First-principles data

Formula & Symmetry & Case & Functional & Remark & Result \\
\hline
L10 MnGa & P4/mmm & (110) surface, 9.6 Å film & DFT-r2SCAN & - & D(E) averaged from about 0.2 eV below to about 0.2 eV above E$_{F}$ 0.602 states/eV per atom; spin polarization near the Fermi level -31.34 %; maximum local spin moment 3.708 μB \\
GaRu$_{3}$(0001) surface & P6$_{3}$/mmc & thickness t = 8.7 Å & DFT-PBE & - & D(E) averaged from about 0.2 eV below to about 0.2 eV above E$_{F}$ 1.360 states/eV per atom; spin polarization near the Fermi level 4.31 %; maximum local spin moment 0.334 μB \\
TiGeSi(110) surface & Fdd2 & thickness t = 10.6 Å & DFT-PBEsol & - & D(E) averaged from about 0.2 eV below to about 0.2 eV above E$_{F}$ 0.503 states/eV per atom \\
CsCl-type OsZr & - & - & DFT-PBE & - & D(E) averaged from about 0.2 eV below to about 0.2 eV above E$_{F}$ 0.200 states/eV per atom; Fermi velocity averaged over the Fermi surface 9.122 10⁵ m/s \\
SnCu$_{3}$(0001) surface & P6$_{3}$/mmc & thickness t = 6.3 Å & BLYP & doubtful: the k-mesh, or the interpolation on it, may be too coarse & D(E) averaged from about 0.2 eV below to about 0.2 eV above E$_{F}$ 0.392 states/eV per atom \\
NbTiHfN$_{3}$(010) surface & Imm2 & thickness t = 8.7 Å & DFT-PBE & - & D(E) averaged from about 0.2 eV below to about 0.2 eV above E$_{F}$ 0.441 states/eV per atom \\
rock-salt yttrium monobismuthide(001) surface & Fm$\bar{3}$m & thickness t = 6.3 Å & WC & doubtful & D(E) averaged from about 0.2 eV below to about 0.2 eV above E$_{F}$ 0.119 states/eV per atom \\
MoWTa(010) surface & Amm2 & thickness t = 6.8 Å & DFT-PBEsol & doubtful & D(E) averaged from about 0.2 eV below to about 0.2 eV above E$_{F}$ 0.963 states/eV per atom \\